Compound & Symmetry & System & Method & Computed widest gap near the Fermi level [eV] & Computed gap between filled and empty levels [eV] \\
\hline
ordered InGa₀.₅Al₀.₅O₃ & P6̄m2, hexagonal & V_In⁰ center, cell size N_atoms = 30 & PBEsol & 1.915 & 0.000 \\
LaYTa₂O₈ (lanthanum yttrium tantalum oxide) & C2, monoclinic & - & HSE06 & 5.691 & 5.691 \\